First-principles data

We ran BEEF-vdW on rev-vdW-DF2 geometries on an ordered monolayer of the thiol C12H23F3S (R-SH → RS* + H*, R = 12,12,12-trifluorododecyl, H* on a surface anion) on uncoated rutile-phase TiO2(110) (remark: not checked against measurements; sensitive to the slab's thickness; a small difference, which magnifies errors; at one density or more, not every molecule is bonded to the surface; at one density or more, protons moved, so the layer isn't quite the equation's product) and found that its reaction energy per added molecule (on going from 3.49 to 3.92 per nm², negative if favourable) is -2.4 eV.